First-principles data

Crystal  Space group  Case  Theory  Remark  Result
Y3ScIr7Ge6  Im-3m  chemically disordered alloy  r²SCAN  -  formation energy -0.93 eV/atom
Sr3SbBO3  P63/mmc  Tb on Sr's site, site 2b at 0 0 0.25, in the growth that favours it most  r2SCAN with HSE06 band edges  further charges may be stable  formation energy with Fermi level at valence band top (charge +1) -0.70 eV; formation energy with Fermi level at valence band top (charge 0) 1.70 eV
Mg3WO6  R-3  Nb_W center, Wyckoff position 3a (0, 0, 0)  r2SCAN with HSE06 band edges  -  emission width at 300 K (electron capture at charge 0) 0.72 eV
KNbS2  P63/mmc  O_S center, at the chemical potential limit most favorable to the defect  r2SCAN with HSE06 band edges  -  formation energy with Fermi level in mid gap 1.16 eV
θ-Al2O3  -  Va_Al–Va_O complex  HSE  -  binding energy (positive if they attract) (v_Al(0) + v_O(+2) → v_Al–v_O(+2)) 1.60 eV; binding energy (positive if they attract) (v_Al(-1) + v_O(+2) → v_Al–v_O(+1)) 2.68 eV; binding energy (positive if they attract) (v_Al(-2) + v_O(+2) → v_Al–v_O(0)) 3.73 eV
Pd5AgP  P4/mmm  Ag–Pd exchange defect, charge: 0  r²SCAN  -  energy to exchange two nearby atoms 0.09 eV
MnFe2B4  Immm  (112) surface, ending in B over FeB  r²SCAN  -  work function 5.02 eV
Ga0.733Mn0.267Sb  F-43m  chemically disordered alloy  r2SCAN+rVV10  -  formation energy -0.10 eV/atom
anti-K2NiF4-type Ca4Sb2O  -  Te_Sb center  r2SCAN+rVV10 with HSE06 band edges  -  transition level above valence band (+1/0) 1.53 eV; transition level below conduction band (+1/0) 0.01 eV
2H-MoS2  P63/mmc  I on S's site  r2SCAN+rVV10 with HSE06 band edges  -  unpaired electrons (charge +1) 0.00; unpaired electrons (charge 0) 1; unpaired electrons (charge -1) 2
BaSr3Ti4O12  P4/mmm  (1 0 1) facet, terminated by O (out of TiO2) over Sr (out of SrO), O (out of TiO2), Sr (out of SrO), TiO2 and SrO and, on the other side, terminated by O (out of SrO) over TiO (out of TiO2), O (out of SrO), TiO (out of TiO2) and BaO  r²SCAN  -  mean surface energy 1.31 J/m²; filled surface states above valence top 0.97 eV; mean tensile surface stress averaged over directions 0.9 N/m
BeZnGe2As4  I-4  Be_Ge center, Wyckoff position 2b at (0, 0, 0.5)  r2SCAN with HSE06 band edges  further charges may be stable  transition level above valence band (0/-1) 0.03 eV; transition level below conduction band (0/-1) 1.28 eV; transition level above valence band (-1/-2) 0.10 eV; transition level below conduction band (-1/-2) 1.20 eV
Ag2Al2Se3S  C2  -  r²SCAN  -  volume 23.7 Å³/atom
Nb2CSe2  R-3m  -  r2SCAN+rVV10  -  volume 17.5 Å³/atom
zinc-blende InP  -  Zn_In–Va_In complex  HSE  Zn_In–v_In can rearrange into a lower defect; v_In can rearrange into a lower defect  binding energy (positive if they attract) (Fermi level at the conduction band's bottom) -0.75 eV
Ca2Pd3GaSi4  P-4m2  (0 0 1) facet, terminated by half a layer of Ca over Pd  r²SCAN  -  work function 2.49 eV
cubic GaP  -  N_P–N_P complex  r²SCAN  -  lowest energy found relative to the nearest pair (charge 0, 5.45 Å apart) -0.15 eV
EuGe2  Cmmm  (001) surface, ending in Eu over 2 Ge  r²SCAN  -  work function 3.29 eV
CuNi9O10  P-1  (2 -2 1) facet, terminated by CuNi9O10 over CuNi9O10, from the bulk band edges  r2SCAN+U  -  ionization potential 4.21 eV
LaY3O6  C2  Mg_Y center, 4c site (0.24, 0.28, 0.74)  r2SCAN with HSE06 band edges  -  zero phonon line (electron capture at charge 0) 4.07 eV; relaxation energy (electron capture at charge 0) 1.29 eV; mean phonon energy (electron capture at charge 0) 53 meV; lower bound on the Huang Rhys factor (electron capture at charge 0) 24.3; classical barrier to nonradiative capture (electron capture at charge 0) 1.49 eV; emission peak if radiative (electron capture at charge 0) 2.78 eV
LaCuOSe  P4/nmm  N on O's site  HSE  -  transition level above valence band (0/-1) 0.04 eV; transition level below conduction band (0/-1) 2.68 eV
Bi2Se3  R-3m  -  HSE  -  computed layer band gap 1.44 eV
monoclinic HfO2  P21/c  Sr on Hf's site  HSE  the host may rearrange around Sr_Hf(+2)  net spin moment (charge +2) 2 μB
LaY2TaO7  Cmcm  (001) surface, ending in 2 O over LaTa, from the bulk band edges  r²SCAN  -  electron affinity 1.55 eV